Calculated properties

the gas-phase dissociative ionization e⁻ + BF3(NHMe2) → BF2(NHMe2)⁺ + F + 2 e⁻ by r2SCAN-D4//ωB97X-D3(BJ) (remark: not checked against measurements) → reaction threshold energy from thermochemistry at 0 K 12.29 eV
the gas-phase dissociative electron attachment e⁻ + TaMeCl4 → TaMeCl3 + Cl⁻ by B2GP-PLYP-D3(BJ)//ωB97X-D3(BJ) (remark: not checked against measurements) → reaction threshold energy from thermochemistry at 0 K 0.43 eV